Calculations on LaBi2O4I [P4/mmm] with r²SCAN yield a wavenumber of the most intense infrared band of 245 cm⁻¹, a band strength A of the most intense IR absorption of 5459 km/mol, a sum of IR intensities of 8083 km/mol and a frequency of the highest polar LO mode of 507 cm⁻¹.